MoTi5 (space group Cmmm, No. 65); PET-OMat-S (machine-learned potential); formation energy per atom: -0.02 eV per atom
UNa2O3(010) surface (space group C2/m, No. 12), 10.2 Å film; HSE06 hybrid DFT; maximum atom-resolved spin moment: 1.625 μB
GaScMg (space group Pnma, No. 62); BEEF-vdW (remark: doubtful: it includes the strain energy of another functional's geometry); formation energy per atom: -0.38 eV per atom
Co3Si (space group I4/mmm, No. 139); DFT (PBEsol); lattice parameter a: 3.525 angstrom; lattice parameter c: 6.613 angstrom; crystal density: 8.281 g cm⁻³; average nearest-neighbor distance: 2.416 angstrom; shortest interatomic distance: 2.416 angstrom